At the r2SCAN meta-GGA level, beta-OsP₄ in P1̄ shows a first-order pressure coefficient of the electronic gap of 4.6 meV/GPa, a calculated ∂E_g/∂(ln V) of -0.79 eV and a modulus of hydrostatic compression of 173 GPa.